Calculated properties

GGA-PBE gives ZnSiN2 (space group R3m) (-3% biaxial strain in the (0001) plane, other dimensions held) a min. optical phonon freq. at Γ (imag. as negative) of 157.9 cm^-1.
GGA-PBEsol gives tetragonal BaO2 (space group I4/mmm) (-0.8% biaxial strain in the (100) plane) a min. optical phonon freq. at Γ (imag. as negative) of 163.3 cm^-1, a relative permittivity εr (electronic contribution, averaged over directions) of 3.691 and a directionally averaged long-wavelength refractive index of 1.921. Experimentally, unstrained BaO2 (I4/mmm) has a refractive index of 1.775 (at 589 nm, middle principal value).
GGA-PBE gives anatase TiO2 a min. optical phonon freq. at Γ (imag. as negative) of 119.1 cm^-1, a relative permittivity εr (electronic contribution, averaged over directions) of 6.715, a directionally averaged long-wavelength refractive index of 2.591 and a birefringence Δn (ne − no) of -0.107. As measured, TiO2 (I41/amd) has an electronic permittivity of 6.25 (anatase, at 600 nm), a refractive index of 2.554 (anatase, at 589 nm) and a size of the birefringence of 0.0732 (anatase, at 589 nm, 298 K).
PET-OMAD-S (machine-learned potential) predicts that Pb1 S1 Sn1 Te1 (space group #160) (0.5 GPa) has a min. optical phonon freq. at Γ (imag. as negative) of 48.61 cm^-1.
SevenNet-l3i5 (machine-learned potential) gives YGe2NbO8 (space group I-4) a min. optical phonon freq. at Γ (imag. as negative) of 134.1 cm^-1.
r²SCAN predicts that Ba1 Hf1 Zn2 (space group #123) (+2% uniaxial deformation along [110]) has a min. optical phonon freq. at Γ (imag. as negative) of 61.62 cm^-1.
PBE+D3(BJ) gives a free-standing 2D crystal of Ga1 Sb1 a min. optical phonon freq. at Γ (imag. as negative) of -99.36 cm^-1.
revPBE+D3(BJ) gives NaAlSSe (space group R3m) (on the lattice of AgAlSSe) a min. optical phonon freq. at Γ (imag. as negative) of 10.77 cm^-1.
PBE+D4 predicts that a free-standing 2D crystal of Br1 Li1 (+0.8% equibiaxial in-plane strain) has a min. optical phonon freq. at Γ (imag. as negative) of 62.47 cm^-1.
MACE-MPA-0 (machine-learned potential) gives zinc-blende GaAs (space group #216) (+2% uniaxial deformation along [111]) a min. optical phonon freq. at Γ (imag. as negative) of 240.8 cm^-1.
GGA-PBE predicts that zinc-blende AlSb (biaxially strained by -2.4% in the (001) plane) has a min. optical phonon freq. at Γ (imag. as negative) of 311.9 cm^-1.
PET-OMat-S (machine-learned potential) gives a free-standing 2D crystal of Se2 V1 a min. optical phonon freq. at Γ (imag. as negative) of 120.3 cm^-1.